Computed values

compound	space group	functional	Co²⁺ ⁴A_2 → ⁴T_1(F) transition energy [eV]	d–d excitation energy to the ⁴T_1(P) state of Co(II) [eV]
MgAl2SnN4 (magnesium aluminum tin nitride)	Pmn2_1	NEVPT2	0.871	2.38